Crystal; Space group; Case; Method; Remark; Result
PdLaP; P6₃/mmc; (112̄0) facet, d_slab = 4.2 Å; HISS; -; ionization energy 3.98 eV
CoCuSn4; R-3m; (11-20) surface, 8.8 Å film; LDA; doubtful: it includes the strain energy of another functional's geometry; surface energy 0.84 J/m²